Calculated properties

Calculations on La2AgPb (Fm-3m) with PET-MAD-S 1.6 (machine-learned potential) yield a ΔHf of -0.53 eV per atom.

Calculations on Ag₂SnP₂ (P3̄m1, #164) with r²SCAN yield a ΔHf of 0.15 eV per atom.

Calculations on a nanosheet of CaTlSCl with r²SCAN+rVV10 yield a ΔHf of -1.77 eV per atom.

Calculations on Zr₄MnFeZn₂ (P4/mmm, #123) (m/n superlattice, m = 1, n = 1) with LAK (remark: doubtful: it includes the strain energy of another functional's geometry) yield a ΔHf of 0.00 eV per atom.